DFT results

DFT-HSE06 run on delafossite AgInO₂ in R3̄m, No. 166, In_Ag (remark: further charges may be stable) finished: transition level above valence band (+2/+1) = 0.50 eV, transition level below conduction band (+2/+1) = 1.11 eV, transition level above valence band (+1/0) = 1.12 eV, transition level below conduction band (+1/0) = 0.50 eV
PBE0 run on monoclinic Ga₂O₃, Li_Ga–Fe_Ga pair finished: transition level above valence band (+2/+1) = 0.77 eV, transition level above valence band (+1/0) = 1.48 eV, transition level above valence band (0/-1) = 1.69 eV, transition level above valence band (-1/-2) = 2.17 eV
r²SCAN+rVV10 with HSE06 band edges run on ordered In₀.₇₅Al₀.₂₅As in P4̄3m, No. 215, As_In finished: transition level above valence band (+2/+1) = 0.34 eV, transition level below conduction band (+2/+1) = 0.69 eV, transition level above valence band (+1/0) = 0.74 eV, transition level below conduction band (+1/0) = 0.29 eV
DFT-HSE06 run on Na3AsS3 in P213, As on Na's site, site 4a at 0.31 0.31 0.31 (remark: further charges may be stable) finished: transition level above valence band (+2/0) = 1.50 eV, transition level below conduction band (+2/0) = 1.93 eV
DFT-HSE06 run on Cu₆SnWSe₈ in F4̄3m, No. 216, Sb_Sn finished: transition level above valence band (+1/0) = 0.84 eV, transition level below conduction band (+1/0) = 0.21 eV
r²SCAN+rVV10 with HSE06 band edges run on ordered Sr₀.₂₅Ca₀.₇₅Te in Cmmm, No. 65, Li_Sr (remark: further charges may be stable) finished: transition level above valence band (0/-1) = 0.16 eV, transition level below conduction band (0/-1) = 2.15 eV
r²SCAN with HSE06 band edges run on cristobalite-type BPO₄, Al_B finished: transition level above valence band (0/-2) = 8.16 eV, transition level below conduction band (0/-2) = 1.36 eV
DFT-HSE06 run on ordered Mg₀.₅Cd₀.₅O in R3̄m, No. 166, Oᵢ finished: transition level above valence band (+1/0) = 0.30 eV, transition level below conduction band (+1/0) = 2.63 eV
DFT-HSE06 run on sapphire (Al₂O₃), Cl_O–Cl_O pair (remark: at or just beyond a band edge in HSE06) finished: transition level above valence band (0/-1) = 8.31 eV, transition level below conduction band (0/-1) = -0.20 eV
DD-RSH-CAM run on ordered GaSb₀.₁₂₅As₀.₈₇₅ in F4̄3m, No. 216, O_Sb (remark: further charges may be stable) finished: transition level above valence band (+1/-1) = 0.75 eV, transition level below conduction band (+1/-1) = 0.28 eV
DD-RSH-CAM run on Y₄C₇ in P2₁/c, No. 14, Al_C, crystallographic site 4e, x/a = 0.3, y/b = 0.65, z/c = 0.24 finished: transition level above valence band (0/-1) = 0.22 eV, transition level below conduction band (0/-1) = 0.90 eV
r²SCAN with HSE06 band edges run on berlinite (AlPO4) in P3121, Be on Al's site (remark: further charges may be stable) finished: transition level above valence band (0/-1) = 2.59 eV, transition level below conduction band (0/-1) = 5.12 eV
r²SCAN+rVV10 with HSE06 band edges run on SrCaTeSe in R3m, Dy on Ca's site (remark: 4f levels left out) finished: transition level above valence band (+1/0) = 2.37 eV, transition level below conduction band (+1/0) = 0.04 eV
r²SCAN with HSE06 band edges run on ordered Mg₀.₇₅Zn₀.₂₅O in Pm3̄m, No. 221, Va_O, 3d position, fractional coordinates 0.5, 0, 0 (remark: further charges may be stable) finished: transition level above valence band (+2/+1) = 1.96 eV, transition level below conduction band (+2/+1) = 2.25 eV, transition level above valence band (+1/0) = 2.52 eV, transition level below conduction band (+1/0) = 1.69 eV
r²SCAN with HSE06 band edges run on Ag₂PSe₃ in P2₁2₁2₁, No. 19, Va_Ag, Wyck. 4a, frac. coords. 0.23 0.29 0.37 (remark: From another starting structure this defect rearranged the whole cell, so a lower form exists, its energies are upper limits, and its levels may be wrong) finished: transition level above valence band (0/-1) = 0.11 eV, transition level below conduction band (0/-1) = 1.76 eV
r²SCAN+rVV10 with HSE06 band edges run on ordered Ga₀.₅Al₀.₅Sb in I4̄2d, No. 122, Va_Al (remark: further charges may be stable) finished: transition level above valence band (+1/-1) = 0.14 eV, transition level below conduction band (+1/-1) = 1.28 eV, transition level above valence band (-1/-2) = 0.43 eV, transition level below conduction band (-1/-2) = 0.99 eV, transition level above valence band (-2/-3) = 0.68 eV, transition level below conduction band (-2/-3) = 0.73 eV